Within rev-vdW-DF2, the reaction SiH2Cl2* → SiHCl2* + H* on Ni/Si-terminated NiSi(111) precovered with 8.6 CO per nm² (1.16 nm² cell) (remark: this method missed its lab check on clean surfaces' barriers; the layer rearranges into a higher form than its reference, and a lower one may exist; the surface itself rearranges; the barrier may be too high, as the path starts above the reactants' lowest state) is found to have an E$_a$,rev (from separately adsorbed products) of 1.54 eV.

Within RPBE//rev-vdW-DF2, CH$_3$CH$_2$I* dissociation to CH$_2$CH$_2$I* + H* on CO/Mo(110) with 10.7 CO species/nm² (1.12 nm² cell) (remark: the barrier may be too high, as the path starts above the reactants' lowest state; further bonds break past the saddle; the top lies below the separated reactants or products) is found to have an E$_a$,rev (from separately adsorbed products) of -0.07 eV and an apparent activation energy relative to the gas-phase reactant of 3.06 eV.

Within RPBE//rev-vdW-DF2, SiH$_3$Cl* → SiH$_2$Cl* + H* on Si-terminated IrSi(011) (b < a < c) with 19.1 Ir nm⁻² preadsorbed (1.57 nm² cell) (remark: an adsorbed state may be short-lived; the saddle is mainly another motion than the bond's breaking) is found to have an E$_a$,rev (from separately adsorbed products) of 1.90 eV.

Within r2SCAN+rVV10//rev-vdW-DF2, AlH(CH$_3$)$_2$* → AlH(CH$_3$)* + CH$_3$* on Cl-precovered (8.6 nm⁻²) Al/Sc-terminated Al$_3$Sc(111) (1.16 nm² cell) (remark: the same calculation in rev-vdW-DF2 missed its lab check on clean surfaces' barriers; an adsorbed state may be short-lived) is found to have an E$_a$,rev (from separately adsorbed products) of 1.25 eV.

SiHCl$_3$* → SiHCl$_2$* + Cl* on Si-terminated RhSi(011) (MnP type, b < a < c) with 20.2 Rh nm⁻² preadsorbed (1.58 nm² cell) was studied in RPBE//rev-vdW-DF2 (remark: the saddle is mainly another motion than the bond's breaking), where its E$_a$,rev (from separately adsorbed products) equals 2.70 eV and its apparent activation energy relative to the gas-phase reactant equals 0.59 eV.

the reaction CH3CH2I* → CH3CHI* + H* on Rh(111) precovered with 9.9 CO per nm² (1.01 nm² cell) was studied in r2SCAN+rVV10//rev-vdW-DF2 (remark: the same calculation in rev-vdW-DF2 missed its lab check on clean surfaces' barriers; the layer rearranges into a higher form than its reference, and a lower one may exist; an adsorbed state may be short-lived; the slab's lower magnetic state isn't used), where its E$_a$,rev (from separately adsorbed products) equals 0.55 eV.

Within optB88-vdW//rev-vdW-DF2, the dissociation of adsorbed N$_2$H$_4$ into adsorbed NH$_2$NH and H on F-precovered Ir(211) (12.8 F atoms per nm²) (1.09 nm² cell) (remark: the same calculation in rev-vdW-DF2 missed its lab check on clean surfaces' barriers) is found to have an E$_a$,rev (from separately adsorbed products) of 0.80 eV and a ΔΔE_TS (covered − clean, each vs. gas phase) of -0.47 eV.

the reaction CH3CH2I* → CH2CH2I* + H* on Ru(0001) precovered with 9.8 CO per nm² (1.02 nm² cell) was studied in RPBE//rev-vdW-DF2 (remark: an adsorbed state may be short-lived; only an estimate, as no saddle converged; further bonds break past the saddle), where its E$_a$,rev (from separately adsorbed products) equals 0.36 eV.

Si$_2$H$_6$* → SiH$_3$SiH$_2$* + H* on Ru/Si-terminated RuSi(110) (CsCl-type) with 7.2 Cl per nm² already adsorbed (0.97 nm² cell) was studied in rev-vdW-DF2 (remark: this method missed its lab check on clean surfaces' barriers; the surface itself rearranges; an adsorbate has partly split; the layer rearranges into a higher form than its reference, and a lower one may exist), where its E$_a$,rev (from separately adsorbed products) equals 0.41 eV.

the elementary step Si$_2$H$_6$* → SiH$_3$SiH$_2$* + H* on the Si termination of tetragonal MoSi$_2$(112) at 5.6 nm⁻² I precoverage (1.24 nm² cell) was studied in RPBE//rev-vdW-DF2 (remark: the surface itself rearranges; the layer rearranges into a higher form than its reference, and a lower one may exist; the barrier may be far too high, as the path may not begin at the reactant's lowest pose; the search may have missed a lower arrangement of the layer), where its E$_a$,rev (from separately adsorbed products) equals 0.91 eV.

Within RPBE//rev-vdW-DF2, TaCl* → Ta* + Cl* on Si-terminated TaSi$_2$(10$\bar{1}$2) with 15.7 Si/nm² preadsorbed (1.53 nm² cell) (remark: the surface itself rearranges; the layer rearranges into a lower form than its reference; an adsorbed state may be short-lived; the layer has a lower arrangement that the search missed; the layer rearranges into a higher form than its reference, and a lower one may exist; the layer is metastable; only an estimate, as no saddle converged; the top lies below the separated reactants or products) is found to have an E$_a$,rev (from separately adsorbed products) of -0.06 eV.

Within optB88-vdW//rev-vdW-DF2, the reaction CoCl2* → CoCl* + Cl* on Al/Co-terminated CoAl(110) precovered with 6.6 CH3 per nm² (0.91 nm² cell) (remark: the same calculation in rev-vdW-DF2 missed its lab check on clean surfaces' barriers) is found to have an E$_a$,rev (from separately adsorbed products) of 0.77 eV and an apparent activation energy relative to the gas-phase reactant of -1.53 eV.

the reaction cyclo[C(CH2)CCHCHCH]* → cyclo[C(CH)CCHCHCH]* + H* on Si-terminated PtSi(011) (axes b < a < c) precovered with 15.8 Si per nm² (1.58 nm² cell) was studied in r2SCAN+rVV10//rev-vdW-DF2 (remark: the same calculation in rev-vdW-DF2 missed its lab check on clean surfaces' barriers; the surface itself rearranges; the layer rearranges into a lower form than its reference; an adsorbed state may be short-lived; the layer rearranges into a higher form than its reference, and a lower one may exist; the search may have missed a lower arrangement of the layer), where its E$_a$,rev (from separately adsorbed products) equals 1.01 eV.

the dissociation of adsorbed SiH$_2$I$_2$ into adsorbed SiHI$_2$ and H on the Si-terminated C54-TiSi$_2$(111) surface precovered with 3.7 N(CH$_3$)$_2$/nm² (1.36 nm² cell) was studied in rev-vdW-DF2 (remark: this method missed its lab check on clean surfaces' barriers; the layer rearranges into a higher form than its reference, and a lower one may exist), where its E$_a$,rev (from separately adsorbed products) equals 1.51 eV.

Within RPBE//rev-vdW-DF2, the reaction Si$_3$H$_8$* → SiH$_3$SiHSiH$_3$* + H* on Si-terminated NbSi$_2$(10$\bar{1}$2) precovered with 7.8 CH$_3$O per nm² (1.53 nm² cell) (remark: the surface itself rearranges; the layer rearranges into a higher form than its reference, and a lower one may exist; the barrier may be too low, as DFT didn't follow the whole path) is found to have an E$_a$,rev (from separately adsorbed products) of 0.34 eV.

the reaction Ni(dmap)2* → Ni(CH3N(CH3)CH2C(CH3)O)(dmap)* + H* on Al/Ni-terminated NiAl(110) precovered with 4.9 Al(CH3) per nm² (1.64 nm² cell, dmap: 1-dimethylamino-2-propoxide) was studied in optB88-vdW//rev-vdW-DF2 (remark: the same calculation in rev-vdW-DF2 missed its lab check on clean surfaces' barriers; close to its periodic image, so may depend on the cell's size; the barrier may be too high, as the path starts above the reactants' lowest state), where its E$_a$,rev (from separately adsorbed products) equals 0.69 eV.

SiH$_3$CH$_3$(ads) → CH$_3$(ads) + SiH$_3$(ads) on Si-terminated WSi$_2$(112) (tetragonal phase) precovered with 14.5×10¹⁴ Si atoms/cm² (1.24 nm² cell) was studied in optB88-vdW//rev-vdW-DF2 (remark: the same calculation in rev-vdW-DF2 missed its lab check on clean surfaces' barriers; the surface itself rearranges; an adsorbed state may be short-lived; the layer rearranges into a lower form than its reference; the search may have missed a lower arrangement of the layer), where its E$_a$,rev (from separately adsorbed products) equals 3.87 eV.

Within rev-vdW-DF2, AlH(CH$_3$)$_2$* → Al(CH$_3$)$_2$* + H* on Cl-precovered Al/Rh-terminated RhAl(110) (5.9 Cl/nm²) (1.01 nm² cell) (remark: this method missed its lab check on clean surfaces' barriers; the layer rearranges into a higher form than its reference, and a lower one may exist) is found to have an E$_a$,rev (from separately adsorbed products) of 0.14 eV and an apparent activation energy relative to the gas-phase reactant of -2.16 eV.

the reaction SiH2I2* → SiH2I* + I* on Co/Si-terminated CoSi(100) precovered with 0.6 iPr-dad per nm² (1.56 nm² cell, iPr-dad: 1,4-diisopropyl-1,4-diazabutadiene) was studied in RPBE//rev-vdW-DF2, where its E$_a$,rev (from separately adsorbed products) equals 0.76 eV and its apparent activation energy relative to the gas-phase reactant equals -0.90 eV.

the reaction SiH2Cl2* → SiHCl2* + H* on Ni-terminated δ-Ni2Si(100) (axes b < a < c) precovered with 22.9 Ni per nm² (1.05 nm² cell) was studied in rev-vdW-DF2 (remark: this method missed its lab check on clean surfaces' barriers; the saddle is mainly another motion than the bond's breaking), where its E$_a$,rev (from separately adsorbed products) equals 2.03 eV and its apparent activation energy relative to the gas-phase reactant equals -0.93 eV.

Within r2SCAN+rVV10//rev-vdW-DF2, the reaction H2* → 2 H* on Al-terminated Al3Ti(110) precovered with 11.4 Cl per nm² (1.4 nm² cell) (remark: the same calculation in rev-vdW-DF2 missed its lab check on clean surfaces' barriers; the surface itself rearranges; the layer rearranges into a lower form than its reference; an adsorbed state may be short-lived; the layer has a lower arrangement that the search missed; the barrier may be far too high, as the path may not begin at the reactant's lowest pose; may include a further rebuilding of the surface; a lower path may have been missed; DFT didn't follow the whole path) is found to have an E$_a$,rev (from separately adsorbed products) of 1.38 eV.

the reaction Si3H8* → SiH3SiH2* + SiH3* on Si-terminated CoSi2(111) precovered with 2.7 Me-amd per nm² (1.49 nm² cell, Me-amd: N,N'-dimethylacetamidinate) was studied in optB88-vdW//rev-vdW-DF2 (remark: the same calculation in rev-vdW-DF2 missed its lab check on clean surfaces' barriers; the layer rearranges into a higher form than its reference, and a lower one may exist; the layer has a lower arrangement that the search missed; the barrier may be too high, as the path starts above the reactants' lowest state), where its E$_a$,rev (from separately adsorbed products) equals 2.62 eV.

the CuI* → Cu* + I* step on aluminum-terminated θ-CuAl$_2$(001) carrying an extra 15.7 adsorbed Al per nm² (1.46 nm² cell) was studied in RPBE//rev-vdW-DF2 (remark: the surface itself rearranges; an adsorbed state may be short-lived), where its E$_a$,rev (from separately adsorbed products) equals 0.17 eV.